First-principles data

Task: estimate the r2SCAN meta-GGA result for NbCuGe2 (P4/nmm).
Answer: resistivity times mean free path along worst axis 54.7 ×10⁻¹⁶ Ω m²

Task: estimate the r2SCAN meta-GGA result for In3Ga3Bi (R-3).
Answer: resistivity times mean free path along worst axis 13.8 ×10⁻¹⁶ Ω m²

Q: What does r2SCAN meta-GGA give for Zn3Pt2Ni (No. 164)?
A: The resistivity times mean free path along worst axis is 17.7 ×10⁻¹⁶ Ω m².

Q: What does r2SCAN meta-GGA give for InTiZr3 (No. 63)?
A: The resistivity times mean free path along worst axis is 33.8 ×10⁻¹⁶ Ω m².